Al₃AsSb₂ (P3m1, no. 156) by PET-OMAD-S (machine-learned potential) -> formation energy -0.19 eV per atom
Ge₃Ni₄Si (Pmn2₁, no. 31) by PET-OMat-S (machine-learned potential) -> frequency of the lowest Γ-point optical mode (negative values denote imaginary frequencies) 97.20 cm⁻¹